Calculated properties

(001)-oriented rock-salt SrO/BaO superlattice, 2 and 2 cation planes in turn, stress-free, space group P4/nmm, pseudocubic axes a ≤ b; r2SCAN+rVV10 (remark: not checked against measurements); lattice parameter a 5.345 angstrom; unit-cell edge length b 5.345 angstrom; lattice parameter c 5.351 angstrom; volume per formula unit 38.22 Å^3
hcp cobalt, Rh_Co; RPBE (remark: this method missed its lab check); relaxation volume 4.5 Å^3; rate of change of formation energy with (001) in-plane biaxial tensile strain -87 meV/%; dE_f/dε (uniaxial stress ∥ [100], tensile ε > 0) -25 meV/%
amorphous SiO₂ with 4.1 OH/nm², reaction OH* + PhPO3H2 → C6H6O3P* + H2O (PhPO3H2 = phenylphosphonic acid), 1.45 nm² cell, gas at 10 Pa; transition-state theory on ωB97M-V//r2SCAN+rVV10 (remark: r2SCAN+rVV10 missed its lab check on sticking probabilities; one patch of a glass that a learned potential made; the slab has a lower form); log10(net TOF / s⁻¹) at 150 °C, without competing reactions 2.5; log10(net TOF / s⁻¹) at 250 °C, without competing reactions 3.8; log10(net TOF / s⁻¹) at 350 °C, without competing reactions 3.1; log10(net TOF / s⁻¹) at 450 °C, without competing reactions 2.2
gaseous VH4, name: vanadium tetrahydride; ωB97M-V//ωB97X-D3(BJ); cation relaxation energy (E_rearranged − E_neutral geometry) -3.21 eV; energy of the optimised anion relative to the vertically formed anion -0.26 eV
gaseous MoCl2(CO)3, name: tricarbonyldichloromolybdenum; ωB97M-V//ωB97X-D3(BJ) (remark: a ground state's spin is unsure); Mo 4d character of the vertically ionized orbital 55 %; Cl 3p character of the vertically ionized orbital 22 %; O 2p character of the vertically ionized orbital 12 %; C 2p character of the vertically ionized orbital 7 %; rms radius of the hole orbital for vertical ionization 1.9 angstrom
an O vacancy in amorphous InGaZnO4; HSE06 hybrid DFT (remark: a learned potential made the glass; not checked against measurements); σ(Em,min) over sites, single vacancy hop, q = +2 0.28 eV
tBuCOOH adsorbed on β-Si3N4(0001) with 6.0 NH2 and 6.0 NH per nm², coverage 0.67 per nm², intact; r2SCAN+rVV10 (remark: not checked against measurements); E_ads (negative for stable adsorption) -0.88 eV
W(110) + 3.5 I nm⁻² (terrace), etch step *WI + *I → WI2(g) (the W is an adatom, and takes I from the terrace), 1.13 nm² cell; r2SCAN+rVV10; r(W-I) at the TS, bond formed 3.23 angstrom; length of the shortest of 3 scissile W-I bonds in the transition-state geometry 2.78 angstrom; length of the longest of 3 scissile W-I bonds in the transition-state geometry 3.21 angstrom; lower limit of the imaginary vibrational frequency at the transition state 60 cm-1
decomposition of surface-bound H₂O to surface-bound OH and hydrogen adatom on Mo(321); harmonic transition-state theory on RPBE//rev-vdW-DF2; log10 kf(200 °C) in s⁻¹ 8.5; log10 kf(300 °C) in s⁻¹ 9.2; log10 kf(400 °C) in s⁻¹ 9.7; lg(k_rev/s⁻¹) at 300 °C, site-normalised, unit coverages -5.6; log10 of the probability of reaction per surface impingement from the gas at 300 °C -2.3
reactant complex of the gas-phase silylation Ti(N(CH3)2)4 + SiH4 → Ti(N(CH3)2)3(SiH3) + HN(CH3)2, singlet; PW6B95-D3(BJ)//ωB97X-D3(BJ) (remark: not checked against measurements); ΔH_298 with respect to the isolated reactants -13.9 kJ mol⁻¹
short-circuited Pt(111)/wurtzite Al₀.₆₇Sc₀.₃₃N(0001)/Pt(111) capacitor, 8 cation planes thick, ordered alloy with zigzag chains of the rarer cation, fcc Pt strained to fit the film, abrupt single-domain model; r2SCAN+rVV10 (remark: not checked against measurements); E⊥ in the film (normal to the film plane, negative if opposing P) 2.0 MV/cm
gas-phase reaction cyclo[CH(SiH3)CHCHCHCH] → CpH + SiH2; ωB97M-V//PBE0-D3(BJ) (remark: this method missed its lab check on main-group barriers); ΔH‡ at 298 K for one step 290.7 kJ mol⁻¹